Computed values

According to r2SCAN+rVV10, tin selenohypodiphosphate (P2<sub>1</sub>/c) has a number of electrons in occupied 5s states per Sn atom of 1.9, an occupied Sn 5s band centre relative to the VBM of -5.40 eV, a number of electrons in occupied 5p states per Sn atom of 1.7, a number of electrons in occupied 3p states per P atom of 3.0, a number of electrons in occupied 4p states per Se atom of 4.4 and an occupied Se 4p band centre relative to the VBM of -2.60 eV.
According to r2SCAN+rVV10, Fr<sub>2</sub>Pa<sub>2</sub>S<sub>5</sub> (Cmce) has a number of electrons in occupied 6d states per Pa atom of 2.5, a number of electrons in occupied 5f states per Pa atom of 1.7, an occupied Pa 5f band centre relative to the VBM of -1.84 eV, a number of electrons in occupied 3p states per S atom of 4.6 and an occupied S 3p band centre relative to the VBM of -3.68 eV.
At the r2SCAN level, F<sub>6</sub>InK<sub>2</sub>Na (Fm-3m) shows a number of electrons in occupied 2p states per F atom of 5.7 and an occupied F 2p band centre relative to the VBM of -0.82 eV.
At the r2SCAN+rVV10 level, C9H13NO2S (P21) shows a number of electrons in occupied 2p states per C atom of 2.9, an occupied C 2p band centre relative to the VBM of -4.62 eV, a number of electrons in occupied 1s states per H atom of 0.6, an occupied H 1s band centre relative to the VBM of -5.37 eV, a number of electrons in occupied 2p states per O atom of 4.8 and an occupied O 2p band centre relative to the VBM of -4.04 eV.
According to r2SCAN+rVV10, ScPuBr5 (P21/m) has a number of electrons in occupied 3d states per Sc atom of 1.6, a number of electrons in occupied 6d states per Pu atom of 1.7, a number of electrons in occupied 5f states per Pu atom of 5.6, an occupied Pu 5f band centre relative to the VBM of -0.70 eV, a number of electrons in occupied 4p states per Br atom of 5.3 and an occupied Br 4p band centre relative to the VBM of -4.53 eV.
At the r2SCAN level, InMg<sub>4</sub>Sn<sub>5</sub> (P4/mmm) shows a number of electrons in occupied 5p states per Sn atom of 3.1 and an occupied Sn 5p band centre relative to E<sub>F</sub> of -3.04 eV.
At the r2SCAN level, CdMgTlZr (Pmmm) shows a number of electrons in occupied 6p states per Tl atom of 2.9 and an occupied Tl 6p band centre relative to E<sub>F</sub> of -2.56 eV.
According to r2SCAN, SmCrGe3 (P63/mmc) has a number of electrons in occupied 5d states per Sm atom of 2.2, an occupied Sm 5d band centre relative to E<sub>F</sub> of -3.75 eV, a number of electrons in occupied 3d states per Cr atom of 5.2, an occupied Cr 3d band centre relative to E<sub>F</sub> of -2.47 eV, a number of electrons in occupied 4s states per Ge atom of 1.4 and an occupied Ge 4s band centre relative to E<sub>F</sub> of -9.38 eV.
According to r2SCAN+rVV10, NpS<sub>6</sub>Sr<sub>2</sub>U (P2<sub>1</sub>/c) has a number of electrons in occupied 3p states per S atom of 4.7 and an occupied S 3p band centre relative to the VBM of -2.69 eV.
According to r2SCAN, AgBi2Se3F (P21/m) has a number of electrons in occupied 4d states per Ag atom of 9.9, an occupied Ag 4d band centre relative to the VBM of -3.47 eV, a number of electrons in occupied 6s states per Bi atom of 2.0, an occupied Bi 6s band centre relative to the VBM of -10.38 eV, a number of electrons in occupied 6p states per Bi atom of 1.8 and an occupied Bi 6p band centre relative to the VBM of -3.62 eV.
According to r2SCAN, Ni<sub>12</sub>Sn<sub>3</sub>Ti (P4/mmm) has a number of electrons in occupied 5p states per Sn atom of 3.0 and an occupied Sn 5p band centre relative to E<sub>F</sub> of -4.58 eV.
At the r2SCAN level, AuCuSbTe (R-3m) shows a number of electrons in occupied 3d states per Cu atom of 9.7, an occupied Cu 3d band centre relative to E<sub>F</sub> of -2.80 eV, a number of electrons in occupied 5d states per Au atom of 9.6, an occupied Au 5d band centre relative to E<sub>F</sub> of -4.97 eV, a number of electrons in occupied 5s states per Sb atom of 1.9 and an occupied Sb 5s band centre relative to E<sub>F</sub> of -9.12 eV.